- fergusonite LuTaO₄ (C2/c): a fit to the RPA's screening (on r²SCAN's bands) inverse screening length 1.48 Å⁻¹
- ZnCN2 (I-4m2): a fit to the RPA's screening (on r²SCAN's bands) inverse screening length 1.34 Å⁻¹
- Li₅AsSe₄Br₂ (Amm2): a fit to the RPA's screening (on r²SCAN's bands) inverse screening length 1.15 Å⁻¹
- B1 KBr: a fit to the RPA's screening (on r²SCAN's bands) inverse screening length 1.20 Å⁻¹
- AgAl₃As₂Se₂ (P-4m2): a fit to the RPA's screening (on r²SCAN's bands) inverse screening length 1.19 Å⁻¹
- Ba₂GeAs₂ (P2₁/c): a fit to the RPA's screening (on r²SCAN's bands) inverse screening length 1.16 Å⁻¹
- LiZn₃GaS₅ (P1): a fit to the RPA's screening (on r²SCAN's bands) inverse screening length 1.26 Å⁻¹
- monoclinic Ga₂Se₃: a fit to the RPA's screening (on r²SCAN's bands) inverse screening length 1.19 Å⁻¹
- CdAl₄As₄Se (R3m): a fit to the RPA's screening (on r²SCAN's bands) inverse screening length 1.17 Å⁻¹
- BaTb2Te4 (Pnma): a fit to the RPA's screening (on r²SCAN's bands) inverse screening length 1.17 Å⁻¹
- Rb₂AgLuF₆ (I4/m): a fit to the RPA's screening (on r²SCAN's bands) inverse screening length 1.39 Å⁻¹
- MgCd₂Se₃ (Imm2): a fit to the RPA's screening (on r²SCAN's bands) inverse screening length 1.16 Å⁻¹
- hexagonal perovskite Ba₅Nb₄O₁₅: a fit to the RPA's screening (on r²SCAN's bands) inverse screening length 1.41 Å⁻¹
- Ba₂La₂Se₅ (Cmcm): a fit to the RPA's screening (on r²SCAN's bands) inverse screening length 1.19 Å⁻¹
- TlSbF6 (R-3): a fit to the RPA's screening (on r²SCAN's bands) inverse screening length 1.36 Å⁻¹
- Cu2CdSiSe4 (I-42m): a fit to the RPA's screening (on r²SCAN's bands) inverse screening length 1.23 Å⁻¹
- diamond-cubic Ge (Fd-3m): a fit to the RPA's screening (on r²SCAN's bands) inverse screening length 1.21 Å⁻¹
- VSb₃O₇ (P-1): a fit to the RPA's screening (on r²SCAN's bands) inverse screening length 1.28 Å⁻¹
- YAG (Y₃Al₅O₁₂) (Ia-3d): a fit to the RPA's screening (on r²SCAN's bands) inverse screening length 1.43 Å⁻¹
- BaCa2MgSi2O8 (P-3): a fit to the RPA's screening (on r²SCAN's bands) inverse screening length 1.44 Å⁻¹
- MgCdTeS (R3m): a fit to the RPA's screening (on r²SCAN's bands) inverse screening length 1.15 Å⁻¹
- AgZn₂AlSe₄ (I-4): a fit to the RPA's screening (on r²SCAN's bands) inverse screening length 1.22 Å⁻¹
- ZrTiO₄ (P2₁2₁2): a fit to the RPA's screening (on r²SCAN's bands) inverse screening length 1.44 Å⁻¹
- Mg₂HgSeS₂ (Cmc2₁): a fit to the RPA's screening (on r²SCAN's bands) inverse screening length 1.18 Å⁻¹